Within HSE06, Co on B's site in BN (space group F-43m) (charge 0, spin 1, about Cs symmetry, nucleus: B with 4 N at 1.53 to 1.58 Å, 2.6 Å from the atom with the most spin, mean of 2 alike) (remark: in a test radical the isotropic part was over 25% off the all-electron value) is found to have a ¹¹B isotropic HFCC of 1.61 MHz and a dipolar hyperfine coupling T of ¹¹B (A∥ = a_iso + 2T) of 1.31 MHz.